Simulation summary

Task: estimate the r2SCAN result for the (11-20) surface of Mg2CdZnSe4 in P3m1 (6.3 Å film).
Answer: ionization energy 6.1 eV

Task: estimate the PBEsol result for MnCo2Al3 in #123.
Answer: total magnetic moment per atom 0.3 μB per atom

Task: estimate the HSE06 result for U2Ni12P7 in #174.
Answer: density of states N(E) averaged over approximately E_F ± 0.4 eV 0.397 states/eV per atom, spin polarization around the Fermi energy -0.79 % and maximum local spin moment 2.003 μ_B

Task: estimate the WC result for WRuGe2 in #225.
Answer: density of states N(E) averaged over approximately E_F ± 0.4 eV 1.089 states/eV per atom

Q: What does HSE06 give for Cd substituting for Sn in PdAuSn4 in P4/mmm (25% Cd)?
A: The density of states N(E) averaged over approximately E_F ± 0.4 eV is 0.312 states/eV per atom.

Q: What does HSE06@PBE give for CdHgS2 in R3m?
A: The calculated direct band gap is 1.041 eV.

Q: What does r2SCAN give for Pt substituting for Pd (site 2 of 4) in Pd9Cu2Bi in P4/mmm (1 in 18)?
A: The substitutional energy is -0.1 eV.

Task: estimate the EAM (force field) result for Fe5Co2 in #166.
Answer: volume 12 A^3/atom

Task: estimate the PBEsol result for Zr5NO2 in #15.
Answer: formation energy per atom -1.9 eV per atom

Task: estimate the r2SCAN result for NdRu2Ge2(100) in #139 (d_slab = 4.2 Å).
Answer: surface energy per unit area 1.9 J/m2

Q: What does HSE06 give for HgZn2S3(11-20) in #156 (d_slab = 3.9 Å)?
A: The ionization energy is 6.6 eV.

Q: What does r²SCAN+SOC give for a neutral Hf vacancy in Hf2Pd9Sn in P4/mmm (24-atom cell)?
A: The density of states N(E) averaged over approximately E_F ± 0.4 eV is 0.555 states/eV per atom.

Q: What does r²SCAN+D3(BJ) give for AgCu9(101) in #83 (d_slab = 12.2 Å)?
A: The workfunction is 4.4 eV.

Q: What does PBEsol give for a neutral Ag vacancy (V_Ag) in MgAg2Ga5 in #55 (32-atom cell, μ_i = μ_i(pure element))?
A: The ΔE_f is 0.0 eV.

Task: estimate the PBEsol result for the (100) surface of MnFeAl in P4/nmm (11.2 Å film).
Answer: workfunction 3.8 eV

Task: estimate the r²SCAN+D3(BJ) result for a neutral Zr vacancy (next to 6 N) in Zr8In2C3N3 in P-3m1 (48-atom cell, from the pure elements).
Answer: ΔE_f 3.9 eV